Computed values

1. alumotantite (AlO₄Ta), substitutional fluorine on the oxygen site (F_O), site 8d at 0.23 0.19 0.08: r2SCAN with HSE06 band edges (remark: further charges may be stable) number of unpaired electrons per defect of charge +1 0.00, number of unpaired electrons per defect of charge 0 1
2. Cs2LiScCl6 (R-3m), Cl vacancy, site 18h at 0.16 0.84 0.46: r2SCAN+rVV10 with HSE06 band edges number of unpaired electrons per defect of charge +1 0.00, number of unpaired electrons per defect of charge 0 1
3. hexagonal La₂O₃, missing oxygen atom (v_O), site 2d at 1/3 2/3 0.65: r2SCAN with HSE06 band edges (remark: further charges may be stable) number of unpaired electrons per defect of charge +2 0.00, number of unpaired electrons per defect of charge +1 1, number of unpaired electrons per defect of charge 0 0.00
4. As₂S₂Se (P2₁/c, No. 14), substitutional tin on the arsenic site (Sn_As), site 4e at 0.29 0.67 0.98: r2SCAN+rVV10 with HSE06 band edges number of unpaired electrons per defect of charge +1 0.00, number of unpaired electrons per defect of charge 0 1, number of unpaired electrons per defect of charge -1 0.00